Simulation summary

Q: What does HSE06 hybrid DFT give for GdOH in R-3m, rhombohedral?
A: The highest spin magnetic moment among all atomic sites is 6.845 μ_B.

Task: estimate the r2SCAN meta-GGA result for AgCuHgGeSe4 in Ama2, orthorhombic.
Answer: maximum distance from Hg to its first-shell neighbors 2.721 Å

Task: estimate the r2SCAN-L result for CuSbTe in Pmn21 (remark: doubtful: it includes the strain energy of another functional's geometry).
Answer: E_f 0.01 eV per atom

Task: estimate the r2SCAN meta-GGA result for zirconium titanium tin selenide (ZrTiSn2Se2) in P4mm, tetragonal.
Answer: mean density of states in a window of roughly ±0.2 eV centred on EF 0.374 states/eV per atom

Q: What does DFT (PBEsol) give for silver gold tin oxide (AgAuSnO2) in C2/c, monoclinic?
A: The min. optical phonon freq. at Γ (imag. as negative) is 19.18 cm^-1.

Q: What does MS-PBEl give for MgHgGe2P4 in I-4, tetragonal?
A: The effective mass of electrons is 0.12 mₑ.

Task: estimate the DFT-LDA result for C24H12Br6 in P-1, triclinic.
Answer: calculated lowest direct band-gap energy E_dir 1.249 eV

Task: estimate the PET-OMat-S (machine-learned potential) result for manganese aluminum oxide (Mn7Al2O6) in C2/m, monoclinic (remark: without LO-TO splitting).
Answer: maximum zone-center phonon frequency (no LO-TO splitting) 557 cm^-1

Task: estimate the vdW-DF-cx result for lithium mercury aluminum selenide (LiHg2AlSe4) in I-4, tetragonal.
Answer: calculated lowest direct band-gap energy E_dir 0.988 eV

Task: estimate the HISS result for strontium carbide (Sr3C) in Cmme, orthorhombic (keeping the Ba3C lattice).
Answer: mean density of states in a window of roughly ±0.2 eV centred on EF 0.684 states/eV per atom

Task: estimate the r2SCAN meta-GGA result for the Au-Ni compound Au4Ni in I4/mmm, tetragonal.
Answer: mean density of states in a window of roughly ±0.2 eV centred on EF 0.474 states/eV per atom

Q: What does DFT (PBEsol) give for the Pd-Cu-Ag-In compound Pd8CuAgIn6 in I4/mmm, tetragonal?
A: The E_f is -0.44 eV per atom.

Task: estimate the r2SCAN meta-GGA result for Sc2In3Ga2N7 in I4mm (at 4 GPa).
Answer: atomic volume 11.3 Å³/atom

Task: estimate the MACE-MPA-0 (machine-learned potential) result for titanium molybdenum tantalum carbide (TiMoTaC3) in P3m1, trigonal.
Answer: atomic volume 10.6 Å³/atom

Task: estimate the PET-MAD-S 1.6 (machine-learned potential) result for Ag2CdSiS4 in I-42m, tetragonal.
Answer: min. optical phonon freq. at Γ (imag. as negative) 34.76 cm^-1

Task: estimate the DFT (PBEsol) result for the Mn-Ni-Sn compound MnNiSn in Cmcm, orthorhombic.
Answer: E_f -0.09 eV per atom